Simulation summary

compound	symmetry	system	functional	elastic strain energy [meV atom⁻¹]	average in-plane stress (tensile positive) [GPa]
trigonal SnSi2C3	P3m1	(0001)-plane biaxial strain: -3%	PET-OMAD-S (machine-learned potential)	30.62	-13.82